| formula | space group | case | method | ionisation energy by HSE06 [eV] | electron affinity by HSE06 at the most stable face [eV] |
|---|---|---|---|---|---|
| Ti3(BO3)4 | R-3 | (0001) surface | HSE06, as a correction to r2SCAN+rVV10 | 9.08 | 5.32 |